Crystal	Theory	Valence band offset ΔEv (positive if lower in the substrate) [eV]	Conduction band offset ΔEc (positive if lower in the substrate) [eV]
F-43m GaSb(110) on Fd-3m Bi2Sn2O7(110)	r2SCAN+rVV10 with HSE06 band edges	2.60	-0.298
cubic InAs (110)/rhombohedral NaScO2 (10-14) heterojunction	r2SCAN+rVV10 with HSE06 band edges	2.04	-3.45